Simulation summary

formula & system & functional & remark & result \\
\hline
Pt(111) + ¼ ML O (fcc hollow, 2×2) & etch step *Pt + *OH + HBr(g) → *Pt-Br + H2O(g) (HBr turning OH into H2O; once the site has reacted with 1 HBr), 1.07 nm² surface cell & rev-vdW-DF2//r2SCAN+rVV10 & not checked against measurements; its electronic state is in doubt & E$_{ads}$ of the reactant prior to reaction (more negative = stronger binding) -0.48 eV; ΔE (separated reactants → separated products) -1.56 eV; energy of the adsorbed products relative to the separated reactants, before desorption -1.94 eV; ΔE$_{des}$ of the gaseous product 0.38 eV \\
amorphous SiO2 with 4.1 OH per nm² & reaction (O)2Si(OEt)2* + H2O → (O)2Si(OH)(OEt)* + EtOH (co-reactant's ligand exchange; following O-H* + Si(OEt)4 → O-Si(OEt)3* + EtOH and then O-H* + O-Si(OEt)3* → (O)2Si(OEt)2* + EtOH; the grafted Si is bonded to two O of the surface), 1.45 nm² cell & RPBE//r2SCAN+rVV10 & not checked against measurements; one patch of a glass that a learned potential made & E(pre-reaction complex) − E(surface) − E(gas-phase reactant) -0.18 eV; reaction energy with reactants and products at infinite separation 0.01 eV; net energy change from isolated reactants to isolated products at the most favorable site examined -0.19 eV; energy of reaction with all products still adsorbed, relative to the isolated reactants -0.22 eV; volatile by-product desorption energy 0.23 eV \\
bare β-Si3N4(0001) & etch step CF4(g) → CF2 (on 1 N) + 2 F (each on 1 Si), with the surface's Si-N formed (CF4 breaking its C-F bond), 1.50 nm² cell & rev-vdW-DF2//r2SCAN+rVV10 & not checked against measurements; the surface is metastable, as it has a lower form & E$_{ads}$ of the reactant prior to reaction (more negative = stronger binding) -0.23 eV; ΔE from the separated reactants to the product -4.71 eV \\
4H-SiC(0001) surface with each topmost Si atom terminated by one H atom & etch step (*C)3Si• + CH2F2(g) → (*C)3SiF + CH2F(g) (the dangling bond taking F from CH2F2), 0.98 nm² surface cell & HSE06-D3(BJ)//r2SCAN+rVV10 with a ωB97M-V cluster correction & not checked against measurements; on the hexagonally stacked one of this polytype's two terraces & E$_{ads}$ = E(surface + reactant) − E(surface) − E(reactant) -0.13 eV; ΔE$_{rxn}$ with reactants and products at infinite separation -1.56 eV; reaction energy ΔE$_r$ (free reactants to adsorbed products, desorption excluded) -1.71 eV; desorption energy E$_{des}$ of the volatile product 0.16 eV \\
H/Ge(110) at a coverage of one H on every top-layer Ge atom & etch step (*Ge)(*GeH)Ge(OH)2 + H2O(g) → (*GeH)Ge(OH)3 + *GeH (H2O breaking the Ge-Ge back bond; once the site has reacted with 1 H2O), 1.36 nm² surface cell & r2SCAN+rVV10 & not checked against measurements & E$_{ads}$ = E(surface + reactant) − E(surface) − E(reactant) -0.48 eV; reaction energy ΔE$_r$ (product relative to isolated reactants) -0.39 eV \\
LiF(100) & ligand transfer F* + GaCl3 → Cl* + GaFCl2, which hands Cl to a top Li atom (originally bonded to 5 F), 1.18 nm² surface cell & RPBE//r2SCAN+rVV10 & not checked against measurements & E$_{ads}$ of the reactant prior to reaction (more negative = stronger binding) -0.35 eV; reaction energy from the separated reactants to the separated products, in the surface's lowest form found 0.78 eV \\
fluorinated monoclinic ZrO2(-111), with 18.0 F per nm² & ligand transfer F* + SiCl3(CH3) → Cl* + SiFCl2(CH3), which hands Cl to a top Zr atom (originally bonded to 5 F and 3 O), 1.33 nm² cell & RPBE//r2SCAN+rVV10 & not checked against measurements; the starting site has a lower form; the surface is metastable, as it has a lower form & E$_{ads}$ of the reactant prior to reaction (more negative = stronger binding) 0.33 eV; ΔE (separated reactants → separated products) 0.10 eV; energy of the adsorbed products relative to the separated reactants, before desorption 1.49 eV; ΔE$_{des}$ of the gaseous product -1.39 eV \\
non-crystalline AlOF & ligand transfer F* + Zn(C2H5)2 → C2H5* + ZnF(C2H5), which hands C2H5 to a top Al atom (originally bonded to 4 F and 2 O), 1.39 nm² surface cell & r2SCAN+rVV10 & not checked against measurements; one site of one small amorphous model; the starting site has a lower form & E$_{ads}$ of the reactant prior to reaction (more negative = stronger binding) -0.79 eV; energy of the adsorbed products relative to the separated reactants, before desorption -0.13 eV; reaction energy from the separated reactants to the separated products, in the surface's lowest form found 1.07 eV \\
H-Si(111) surface & reaction SnCl2(g) + H* → SnHCl2* (insertion in a surface bond) at a surface Si atom, 1.15 nm² supercell & HSE06-D3(BJ)//r2SCAN+rVV10 & not checked against measurements & E(pre-reaction complex) − E(surface) − E(gas-phase reactant) -0.66 eV; ΔE$_{rxn}$ (separated reactants → product) -0.70 eV \\
bare GaN(11-20) surface & reaction Mg(C5H5)2(g) → MgC5H5* + C5H5* (dissociative adsorption; MgC5H5 goes to the Ga atom and C5H5 to the N atom) at two bonded surface atoms (bare Ga and bare N), 1.14 nm² surface cell & RPBE//r2SCAN+rVV10 & not checked against measurements & adsorption energy before reaction, E(adsorbed) − E(separated) 0.12 eV \\
clean (100) surface of TiC & etch step SF6(g) → 2 F (each on 1 Ti) + SF4 (on 1 Ti), where the SF4 is held only through its F, with no bond from its S to the surface (SF6 breaking its S-F bond), 1.21 nm² surface cell & r2SCAN+rVV10 & not checked against measurements & E$_{ads}$ of the reactant prior to reaction (more negative = stronger binding) -0.30 eV; ΔE from the separated reactants to the product -2.80 eV \\
hydroxylated α-phase Al$_2$O$_3$(0001) at 15.3 bridging OH per nm² & reaction O-H* + Sn(tBu)(NMe2)3 → O-Sn(tBu)(NMe2)2* + HNMe2 (first ligand exchange), 1.37 nm² supercell & rev-vdW-DF2//r2SCAN+rVV10 & not checked against measurements & E(pre-reaction complex) − E(surface) − E(gas-phase reactant) -1.03 eV; net energy change from isolated reactants to isolated products at the most favorable site examined -1.25 eV; energy of reaction with all products still adsorbed, relative to the isolated reactants -0.21 eV \\
bare Ir(111) facet & reaction WF6 → WF5* + F* (dissociative adsorption), 1.02 nm² surface cell & r2SCAN+rVV10 & not checked against measurements & adsorption energy before reaction, E(adsorbed) − E(separated) -0.45 eV; ΔE$_{rxn}$ from the separated reactants to the product -0.07 eV; reaction energy relative to the separated reactants, product at the best site found -0.15 eV \\
fluorinated bixbyite In$_2$O$_3$(111) with 3.4 F/nm² & ligand transfer F* + SiCl4 → Cl* + SiFCl3, which hands Cl to a top In atom (originally bonded to 3 O and 3 F), 1.78 nm² surface cell & rev-vdW-DF2//r2SCAN+rVV10 & not checked against measurements; the reagent may bind far more strongly at the surface's O & E$_{ads}$ of the reactant prior to reaction (more negative = stronger binding) -0.36 eV \\
Si0.5Ge0.5(100), with OH on each dimer's Si and H on its Ge, on alternate sides of the row & etch step (*Ge)2(*GeH)Si(OH) + H2O(g) → (*Ge)(*GeH)Si(OH)2 + *GeH (H2O breaking the Si-Ge back bond), at the Si that starts bonded to O at 1.66, Ge at 2.38, Ge at 2.39 and Ge at 2.46 Å, whose 2.39 Å bond breaks, 1.22 nm² cell & r2SCAN+rVV10 & not checked against measurements; one random arrangement of the alloy & E$_{ads}$ = E(surface + reactant) − E(surface) − E(reactant) -0.66 eV; reaction energy ΔE$_r$ (product relative to isolated reactants) -0.49 eV; reaction energy at the most favourable site found (product relative to separated reactants) -0.55 eV \\
clean (110) surface of InP & etch step CHF3(g) → CHF2 (on 1 P) + F (on 1 In) (CHF3 breaking its C-F bond), 1.47 nm² surface cell & r2SCAN+rVV10 & not checked against measurements & E$_{ads}$ of the reactant prior to reaction (more negative = stronger binding) -0.36 eV; ΔE from the separated reactants to the product -0.82 eV \\
clean InAs(001)-β2(2×4) & reaction Ga(CH3)3(g) → Ga(CH3)2* + CH3* (dissociative adsorption) at the two atoms of one dimer (bare As and bare As), the dimer is a top one, 2.96 nm² cell & rev-vdW-DF2//r2SCAN+rVV10 & not checked against measurements & adsorption energy before reaction, E(adsorbed) − E(separated) -0.57 eV; ΔE$_{rxn}$ from the separated reactants to the product -1.06 eV \\
hydroxylated m-HfO$_2$(-111) (2.3 terminal OH, 2.3 bridging OH and 2.3 H$_2$O per nm²) & reaction O-H* + SiH(NMe2)3 → O-SiH(NMe2)2* + HNMe2 (first ligand exchange), 1.31 nm² surface cell & rev-vdW-DF2//r2SCAN+rVV10 & not checked against measurements & adsorption energy before reaction, E(adsorbed) − E(separated) -0.70 eV; energy of the separated products relative to the separated reactants -0.83 eV; reaction energy for the lowest-energy site found, between separated reactants and separated products -1.14 eV; E(adsorbed products) − E(separated reactants), before desorption -1.33 eV; energy of desorption of the gaseous product 0.51 eV \\
H-covered diamond(111) at 1 monolayer (H : top C = 1:1) & etch step (*C)3CH + NF2(g) → (*C)3C• + NHF2(g) (NF2• taking H), 0.88 nm² surface cell & rev-vdW-DF2//r2SCAN+rVV10 & not checked against measurements; a state is metallic, and so sensitive to the k-mesh & E$_{ads}$ = E(surface + reactant) − E(surface) − E(reactant) -0.16 eV \\
SnF$_4$(001) & ligand transfer F* + BCl3 → Cl* + BFCl2, which hands Cl to a top Sn atom (originally bonded to 6 F; already with 2 Cl in place of as many F), 1.65 nm² surface cell & RPBE//r2SCAN+rVV10 & not checked against measurements & E$_{ads}$ of the reactant prior to reaction (more negative = stronger binding) 0.13 eV; energy of the adsorbed products relative to the separated reactants, before desorption 0.64 eV \\
5-fold site of α-AlF$_3$(01-12) & ligand transfer F* + HI → I* + HF, which hands I to a top Al atom (originally bonded to 5 F), 1.92 nm² surface cell & ωB97M-V//r2SCAN+rVV10 & not checked against measurements & E$_{ads}$ of the reactant prior to reaction (more negative = stronger binding) -0.80 eV; ΔE (separated reactants → separated products) 0.49 eV \\
bare GaAs(110) slab & etch step *GaCl + HCl(g) → *GaCl-Cl + H (on 1 As), where Cl is shared with Ga (HCl splitting its H-Cl bond; once the site has reacted with 1 HCl), 1.35 nm² surface cell & HSE06-D3(BJ)//r2SCAN+rVV10 & not checked against measurements & E$_{ads}$ = E(surface + reactant) − E(surface) − E(reactant) -0.75 eV; reaction energy ΔE$_r$ (product relative to isolated reactants) -0.22 eV \\
clean β-Mo$_2$N(001) surface & etch step CF4(g) → CF3 (on 3 Mo) + F (on 1 Mo) (CF4 breaking its C-F bond), 1.44 nm² surface cell & RPBE//r2SCAN+rVV10 & not checked against measurements; its electronic state is in doubt; r2SCAN+rVV10's magnetism here may be an artefact; the surface is metastable, as it has a lower form & E$_{ads}$ of the reactant prior to reaction (more negative = stronger binding) 0.26 eV; ΔE from the separated reactants to the product -1.44 eV \\